First-principles data

EuIr$_{2}$B (Fd-3m, #227) was studied in r2SCAN, where its formation energy from the elements equals 0.12 eV atom⁻¹.